First-principles data

| Formula | Case | Method | Remark | Result |
|---|---|---|---|---|
| oxygen vacancy near the a-Al2O3/a-In3GaZn2O8 interface | distance from interface 1 into the amorphous In3GaZn2O8: 2.6 Å | r2SCAN | one site in one model; one charge is only metastable; the glass itself may hold the carrier; the defect moves or rebonds away from this site; a lower structure may be missing; the same calculation in HSE06 missed its lab check | Fermi level above the amorphous In3GaZn2O8 VBM at which charge states +2 and +1 have equal formation energy 1.26 eV; Fermi level above the amorphous In3GaZn2O8 VBM at which charge states +2 and 0 have equal formation energy 1.19 eV |
| oxygen vacancy near the a-HfO2/a-In3GaZn2O8 interface | site in the amorphous In3GaZn2O8 film, 2.9 Å off interface 1, bonds to 2 gallium and 2 indium | HSE06 | one site in one model; one charge is only metastable; the glass itself may hold the carrier; includes a wider rearrangement of the stack; not converged with the cell's size; a lower structure may be missing; this method missed its lab check | Fermi level above the amorphous In3GaZn2O8 VBM at which charge states +2 and 0 have equal formation energy 2.60 eV; CTL (+2/0) depth below the a-In3GaZn2O8 CBM -0.34 eV; Fermi level above the amorphous HfO2 VBM at which charge states +2 and 0 have equal formation energy 2.90 eV; CTL (+2/0) depth below the a-HfO2 CBM 2.65 eV |